First-principles data

Within r2SCAN meta-GGA, heavily vanadium-doped β-Ga₂O₃ (C2/m) with dopants occupying 8.33% of the gallium sites (3.2×10²¹ atoms/cm³) (neutral dopant in a periodic supercell, site coordinated by 6 O, undoped r2SCAN lattice parameters, without SOC) (remark: not checked against measurements) is found to have a mean energy of the second-lowest majority-spin V d level in the conduction band (above the valence band edge) of 5.73 eV, a bottom of the second-lowest majority-spin V d level in the conduction band (above the valence band edge) of 5.05 eV, a top of the second-lowest majority-spin V d level in the conduction band (above the valence band edge) of 6.52 eV, a filling of the second-lowest majority-spin V d level in the conduction band of 0.0 % and a share on V of the second-lowest majority-spin V d level in the conduction band of 60 %.